We ran r2SCAN+rVV10 on FE KNbO3 (tetragonal, P4mm, (001) orientation) between the Rh-terminated faces of two RhAl(001) electrodes shorted together (film: 17 cation layers, termination: NbO2, electrodes: RhAl (CsCl prototype) strained to the film, model: abrupt single-domain, layer order: interface to interface in the direction of P) (remark: not checked against measurements; the electrode is strained by up to 5.6%) and found that its Bader charge averaged over the cations in cation plane 7 is 2.85 e, its Bader charge averaged over the cations in cation plane 8 is 0.83 e, its Bader charge averaged over the cations in cation plane 9 is 2.85 e, its Bader charge averaged over the cations in cation plane 10 is 0.83 e, its Bader charge averaged over the cations in cation plane 11 is 2.85 e and its Bader charge averaged over the cations in cation plane 12 is 0.83 e. We ran r2SCAN+rVV10 on FE KNbO3 (tetragonal, P4mm, (001) orientation) between the Ir-terminated faces of two IrAl(001) electrodes shorted together (film: 17 cation layers, termination: NbO2, electrodes: IrAl (CsCl prototype) strained to the film, model: abrupt single-domain, layer order: interface to interface in the direction of P) (remark: not checked against measurements; the electrode is strained by up to 6.1%) and found that its Bader charge averaged over the cations in cation plane 7 is 2.86 e, its Bader charge averaged over the cations in cation plane 8 is 0.83 e, its Bader charge averaged over the cations in cation plane 9 is 2.86 e, its Bader charge averaged over the cations in cation plane 10 is 0.83 e, its Bader charge averaged over the cations in cation plane 11 is 2.86 e and its Bader charge averaged over the cations in cation plane 12 is 0.83 e. We ran r2SCAN+rVV10 on a shorted capacitor of tetragonal (P4mm) PbTiO3 (001) between Pt(001) electrodes (17 cation planes thick, ending in TiO2, at -3% biaxial strain, fcc Pt strained to fit the film, abrupt single-domain model, planes counted from the interface that the polarization points away from) (remark: not checked against measurements) and found that its Bader charge averaged over the cations in cation plane 7 is 2.26 e, its Bader charge averaged over the cations in cation plane 8 is 1.42 e, its Bader charge averaged over the cations in cation plane 9 is 2.26 e, its Bader charge averaged over the cations in cation plane 10 is 1.42 e, its Bader charge averaged over the cations in cation plane 11 is 2.26 e and its Bader charge averaged over the cations in cation plane 12 is 1.42 e. We ran r2SCAN+rVV10 on ferroelectric t-PbTiO3(001) (P4mm) between (001)-oriented chromium plates with no voltage across them (17 cation planes thick, ending in TiO2, bcc Cr strained to fit the film, abrupt single-domain model, planes counted from the interface that the polarization points away from) (remark: not checked against measurements) and found that its Bader charge averaged over the cations in cation plane 7 is 2.30 e, its Bader charge averaged over the cations in cation plane 8 is 1.43 e, its Bader charge averaged over the cations in cation plane 9 is 2.29 e, its Bader charge averaged over the cations in cation plane 10 is 1.43 e, its Bader charge averaged over the cations in cation plane 11 is 2.29 e and its Bader charge averaged over the cations in cation plane 12 is 1.43 e. When a shorted capacitor of tetragonal (P4mm) PbZr0.5Ti0.5O3 (001) between Ag(001) electrodes (17 cation planes thick, ending in PbO, ordered alloy, fcc Ag strained to fit the film, single domain, planes counted from the interface that the polarization points away from) is calculated with r2SCAN+rVV10 (remark: not checked against measurements; an interface reacted), the Bader charge averaged over the cations in cation plane 7 is 1.40 e, the Bader charge averaged over the cations in cation plane 8 is 2.46 e, the Bader charge averaged over the cations in cation plane 9 is 1.40 e, the Bader charge averaged over the cations in cation plane 10 is 2.46 e, the Bader charge averaged over the cations in cation plane 11 is 1.40 e and the Bader charge averaged over the cations in cation plane 12 is 2.46 e. When a shorted capacitor of polar (Pca21) Hf0.5Zr0.5O2 (001) between TaN(110) electrodes (8 cation planes thick, ordered alloy, rock-salt TaN strained to fit the film, abrupt single-domain model, polarization counted from cubic fluorite, planes counted from the interface that the polarization points away from) is calculated with r2SCAN+rVV10 (remark: not checked against measurements), the Bader charge averaged over the cations in cation plane 7 is 2.65 e and the Bader charge averaged over the cations in cation plane 8 is 2.39 e. When ferroelectric t-BaTiO3(001) (P4mm) between (001)-oriented aluminum plates with no voltage across them (17 cation planes thick, ending in TiO2, fcc Al strained to fit the film, abrupt single-domain model, planes counted from the interface that the polarization points away from) is calculated with r2SCAN+rVV10 (remark: not checked against measurements), the Bader charge averaged over the cations in cation plane 7 is 2.28 e, the Bader charge averaged over the cations in cation plane 8 is 1.56 e, the Bader charge averaged over the cations in cation plane 9 is 2.28 e, the Bader charge averaged over the cations in cation plane 10 is 1.56 e, the Bader charge averaged over the cations in cation plane 11 is 2.28 e and the Bader charge averaged over the cations in cation plane 12 is 1.56 e. When a shorted capacitor of tetragonal (P4mm) BaTiO3 (001) between Cr(001) electrodes (16 cation planes thick, ending in TiO2 below and BaO above, bcc Cr strained to fit the film, single domain, polarized away from the top interface, reached by spontaneous reversal from the opposite polarity, planes counted from the interface that the polarization points away from) is calculated with r2SCAN+rVV10 (remark: not checked against measurements), the Bader charge averaged over the cations in cation plane 7 is 1.56 e, the Bader charge averaged over the cations in cation plane 8 is 2.28 e, the Bader charge averaged over the cations in cation plane 9 is 1.56 e, the Bader charge averaged over the cations in cation plane 10 is 2.28 e, the Bader charge averaged over the cations in cation plane 11 is 1.56 e and the Bader charge averaged over the cations in cation plane 12 is 2.28 e. We ran r2SCAN+rVV10 on a wurtzite Zn0.67Mg0.33O(0001) film sandwiched between two Ir(111) electrodes under short-circuit boundary conditions (8-cation-plane alloy film, zigzag-chain minority-cation order, Ir (fcc) strained to match, abrupt contacts, single-domain state, planes indexed from the contact P points away from) (remark: not checked against measurements) and found that its Bader charge averaged over the cations in cation plane 7 is 1.40 e and its Bader charge averaged over the cations in cation plane 8 is 1.28 e. We ran r2SCAN+rVV10 on a shorted metal-ferroelectric-metal structure of Pca2_1 ZrO2(001) with N-terminated VN(111) as top and bottom electrodes (film of 8 cation layers, rocksalt VN strained to the film lattice, monodomain with sharp interfaces, P relative to cubic fluorite, layers numbered from one interface to the other in the direction of P) (remark: not checked against measurements; the electrode is strained by up to 5.0%; an electrode reconstructed) and found that its Bader charge averaged over the cations in cation plane 7 is 2.68 e and its Bader charge averaged over the cations in cation plane 8 is 2.59 e. When a shorted thin-film capacitor of wurtzite-structured Al0.67Sc0.33N(0001) with N-terminated TaN(111) as top and bottom electrodes (t = 8 cation layers, ordered zigzag chains of minority cations, TaN (B1) strained to film, monodomain, abrupt interfaces, layers numbered along +P) is calculated with r2SCAN+rVV10 (remark: not checked against measurements; the electrode is strained by up to 5.4%; an electrode reconstructed), the Bader charge averaged over the cations in cation plane 7 is 2.23 e and the Bader charge averaged over the cations in cation plane 8 is 2.24 e. We ran r2SCAN+rVV10 on an MFM capacitor at V = 0 (film: Pca21 Hf0.5Zr0.5O2 (001), both electrodes: W (110)) (8 cation planes thick, ordered alloy, bcc W strained to fit the film, abrupt single-domain model, polarization counted from cubic fluorite, with Ta in place of all the outermost cations and 1/2 O added for each outermost cation at its top interface, polarized toward the top interface, planes counted from the interface that the polarization points away from) (remark: not checked against measurements) and found that its Bader charge averaged over the cations in cation plane 7 is 2.66 e and its Bader charge averaged over the cations in cation plane 8 is 2.43 e. When a shorted metal-insulator-metal capacitor with MoSi2(110) electrodes and a wurtzite GaN(0001) dielectric (8 cation planes thick, tetragonal MoSi2 strained to fit the film, single domain, planes counted from the interface that the polarization points away from) is calculated with r2SCAN+rVV10 (remark: not checked against measurements; the electrode is strained by up to 5.8%; an electrode reconstructed; an interface reacted), the Bader charge averaged over the cations in cation plane 7 is 1.55 e and the Bader charge averaged over the cations in cation plane 8 is 1.15 e. We ran r2SCAN+rVV10 on a shorted capacitor of tetragonal (P4mm) BaTiO3 (001) between Ir(001) electrodes (16 cation planes thick, ending in TiO2 below and BaO above, fcc Ir strained to fit the film, abrupt single-domain model, polarized away from the top interface, planes counted from the interface that the polarization points away from) (remark: not checked against measurements) and found that its Bader charge averaged over the cations in cation plane 7 is 1.56 e, its Bader charge averaged over the cations in cation plane 8 is 2.29 e, its Bader charge averaged over the cations in cation plane 9 is 1.56 e, its Bader charge averaged over the cations in cation plane 10 is 2.29 e, its Bader charge averaged over the cations in cation plane 11 is 1.56 e and its Bader charge averaged over the cations in cation plane 12 is 2.29 e. We ran r2SCAN+rVV10 on an MFM capacitor at V = 0 (film: Pca21 Hf0.5Zr0.5O2 (001), both electrodes: Mo (110)) (8 cation planes thick, ordered alloy, bcc Mo strained to fit the film, abrupt single-domain model, polarization counted from cubic fluorite, with 1/2 H added for each outermost cation at its top interface, polarized away from the top interface, planes counted from the interface that the polarization points away from) (remark: not checked against measurements) and found that its Bader charge averaged over the cations in cation plane 7 is 2.66 e and its Bader charge averaged over the cations in cation plane 8 is 2.27 e. We ran r2SCAN+rVV10 on a shorted thin-film capacitor of wurtzite-structured Zn0.67Mg0.33O(0001) with Ta-terminated TaN(111) as top and bottom electrodes (8 cation planes thick, ordered alloy with zigzag chains of the rarer cation, rock-salt TaN strained to fit the film, single domain, planes counted from the interface that the polarization points away from) (remark: not checked against measurements; an interface reacted) and found that its Bader charge averaged over the cations in cation plane 7 is 1.01 e and its Bader charge averaged over the cations in cation plane 8 is 0.73 e. When a shorted capacitor of wurtzite AlN (0001) between CoSi2(110) electrodes (8 cation planes thick, fluorite-type CoSi2 strained to fit the film, abrupt single-domain model, planes counted from the interface that the polarization points away from) is calculated with r2SCAN+rVV10 (remark: not checked against measurements), the Bader charge averaged over the cations in cation plane 7 is 2.40 e and the Bader charge averaged over the cations in cation plane 8 is 2.28 e. When a shorted thin-film capacitor of wurtzite-structured Al0.67Sc0.33N(0001) with C-terminated TaC(111) as top and bottom electrodes (t = 8 cation layers, ordered zigzag chains of minority cations, TaC (B1) strained to film, monodomain, abrupt interfaces, layers numbered along +P) is calculated with r2SCAN+rVV10 (remark: not checked against measurements), the Bader charge averaged over the cations in cation plane 7 is 2.23 e and the Bader charge averaged over the cations in cation plane 8 is 2.22 e. When an MFM capacitor at V = 0 (film: Pca21 Hf0.5Zr0.5O2 (001), both electrodes: Ir (110)) (fcc iridium strained onto a cation-ordered film of 8 cation planes, sharp-interface monodomain model, polarization relative to the cubic CaF₂-type structure, first plane at the tail of the polarization vector) is calculated with r2SCAN+rVV10 (remark: not checked against measurements), the Bader charge averaged over the cations in cation plane 7 is 2.67 e and the Bader charge averaged over the cations in cation plane 8 is 2.45 e. We ran r2SCAN+rVV10 on a wurtzite Al0.67Sc0.33N(0001) film sandwiched between two Pt(111) electrodes under short-circuit boundary conditions (8 cation planes thick, ordered alloy with zigzag chains of the rarer cation, fcc Pt strained to fit the film, abrupt single-domain model, with Al in place of all the outermost cations at its top interface, polarized away from the top interface, planes counted from the interface that the polarization points away from) (remark: not checked against measurements) and found that its Bader charge averaged over the cations in cation plane 7 is 2.23 e and its Bader charge averaged over the cations in cation plane 8 is 2.18 e. When tetragonal (P4mm) PbTiO3(001) sandwiched between SrO-terminated SrRuO3(001) electrodes under short-circuit conditions (single-domain TiO2-terminated slab at -3% biaxial misfit strain, 17 cation layers thick, cubic perovskite SrRuO3 constrained to the slab's in-plane lattice, abrupt contacts, polarization directed away from the contact where layer numbering starts) is calculated with r2SCAN+rVV10 (remark: not checked against measurements), the Bader charge averaged over the cations in cation plane 7 is 2.28 e, the Bader charge averaged over the cations in cation plane 8 is 1.43 e, the Bader charge averaged over the cations in cation plane 9 is 2.28 e, the Bader charge averaged over the cations in cation plane 10 is 1.43 e, the Bader charge averaged over the cations in cation plane 11 is 2.28 e and the Bader charge averaged over the cations in cation plane 12 is 1.43 e. When a shorted metal-ferroelectric-metal structure of Pca2_1 Hf0.5Zr0.5O2(001) with W-terminated WN(0001) as top and bottom electrodes (8 cation planes thick, ordered alloy, NiAs-type WN strained to fit the film, abrupt single-domain model, polarization counted from cubic fluorite, planes counted from the interface that the polarization points away from) is calculated with r2SCAN+rVV10 (remark: not checked against measurements; the electrode is strained by up to 7.2%), the Bader charge averaged over the cations in cation plane 7 is 2.66 e and the Bader charge averaged over the cations in cation plane 8 is 2.32 e. When a shorted capacitor of polar (Pca21) ZrO2 (001) between VO2-ended SrVO3(001) electrodes (8 cation planes thick, cubic perovskite SrVO3 strained to fit the film, abrupt single-domain model, polarization counted from cubic fluorite, planes counted from the interface that the polarization points away from) is calculated with r2SCAN+rVV10 (remark: not checked against measurements; the electrode is strained by up to 6.3%; an electrode reconstructed), the Bader charge averaged over the cations in cation plane 7 is 2.69 e and the Bader charge averaged over the cations in cation plane 8 is 2.66 e. We ran r2SCAN+rVV10 on a shorted metal-insulator-metal capacitor with VN(110) electrodes and a wurtzite AlN(0001) dielectric (8 cation layers, rock-salt VN strained to match the film, abrupt interfaces, single domain, layers numbered along the polarization direction) (remark: not checked against measurements; the electrode is strained by up to 7.3%; an electrode reconstructed) and found that its Bader charge averaged over the cations in cation plane 7 is 2.40 e and its Bader charge averaged over the cations in cation plane 8 is 2.32 e.